DFT results

NbNi₃ [No. 59], +2% uniaxial deformation along [010], cell otherwise fixed by r2SCAN meta-GGA -> density of states within about 0.2 eV of the Fermi level 0.652 states/eV per atom, energy relative to the unstrained cell 5.585 meV/atom, uniaxial stress, positive in tension 7.139 GPa
NbCoCuAl [F-43m] by r2SCAN meta-GGA -> Poisson's ratio (Hill average) 0.360, longitudinal speed of sound in a polycrystal 6.007 km/s, transverse speed of sound in a polycrystal 2.809 km/s, elastic Debye temperature 397.6 K
Mg2CdZnSe4 [P-4m2] by DFT (PBEsol) -> mean electron effective mass 0.13 m_e
CuAl₄InO₈ [No. 160] by r2SCAN meta-GGA -> calculated smallest direct gap 0.837 eV